Calculated properties

Crystal  Space group  Functional  Bulk modulus [GPa]
Ti5NbC3  C2/m  r2SCAN  148